rev-vdW-DF2//r2SCAN+rVV10 predicts that the etch step (*Si)2Si(OH)2 + OH(g) → (*Si)Si(OH)3 + *Si• (OH• breaking the Si-Si back bond; once the site has reacted with 1 H2O) on Si(111) with every top Si atom bearing a single H (1.15 nm² slab cell) (remark: not checked against measurements; its electronic state is in doubt; the path was followed in a higher electronic state) has a reaction energy relative to the separated reactants of -2.92 eV.

r2SCAN+rVV10//rev-vdW-DF2 predicts that the reaction SiH4* → SiH3* + H* on Si-terminated tetragonal MoSi2(112) precovered with 2.4 (CH3)3CN per nm² (1.65 nm² cell) (remark: the same calculation in rev-vdW-DF2 missed its lab check on clean surfaces' barriers; the clean surface's cell may differ in width) has a ΔETS relative to the clean surface (gas-phase reference for both) of 0.58 eV.